{"formula": "perovskite compound KTaO3", "case": "(110)-oriented film under -2% biaxial strain, space group Amm2", "xc": "DFT (PBEsol)", "remark": "not checked against measurements", "strain energy with respect to the stress-free structure [meV per formula unit]": 67.9, "average in-plane stress (tensile positive) [GPa]": -8.8}
{"formula": "perovskite NaTaO3", "case": "(110) film at 0% biaxial strain, space group P-1", "xc": "DFT (PBEsol)", "remark": "not checked against measurements", "strain energy with respect to the stress-free structure [meV per formula unit]": 0.6, "average in-plane stress (tensile positive) [GPa]": 0.0}